According to BLYP, Ag2GaVTe4 (I-4) (+3% uniaxial strain along [001]) has a calculated band gap of 0.26 eV.
At the TPSS level, Hf<sub>2</sub>MoN<sub>3</sub> (P-3m1) shows a calculated band gap of 0.00 eV.
According to DFT (LDA), wurtzite cadmium monoxide has a calculated band gap of 0.00 eV. When CdO (phase not stated) is measured, the optical gap is 2.1 eV (table mostly from optical gaps).
At the DFT-PBE level, ordered Hf<sub>0.75</sub>Zr<sub>0.25</sub>O<sub>2</sub> (P-4m2) shows a calculated band gap of 4.40 eV.
At the DFT-PBE level, Hf<sub>2</sub>ZrRuN<sub>4</sub> (Pmmm) ((001)-plane biaxial strain: -0.8%) shows a calculated band gap of 0.00 eV.
According to rev-vdW-DF2, ordered ReSe0.5Te1.5 (P2_1/m, monoclinic) has a calculated band gap of 0.00 eV.
At the DFT-r2SCAN level, Pt3NiGeSi3 (Pm) (-0.8% biaxial strain in the (001) plane) shows a calculated band gap of 0.00 eV.
At the DFT-PBE level, NaAg<sub>4</sub>Bi<sub>2</sub> (R-3m) shows a calculated band gap of 0.00 eV.
According to PBE+D3(BJ), Ca4PI5 (I4/mmm) (on the lattice of Ca4AsI5) has a calculated band gap of 2.01 eV.
According to HSE06@PBE, SiGe5N8 (Pm) has a calculated band gap of 3.58 eV.
According to rSCAN, indium(II) sulfide (Pnnm) has a calculated band gap of 1.77 eV. Measurements on InS (Pnnm) find a band gap of 1.9 eV (orthorhombic).
According to r2SCAN+D3(BJ), InGaAlAs3 (Pmm2) (+1.5% uniaxial strain along [001], other dimensions held) has a calculated band gap of 0.86 eV.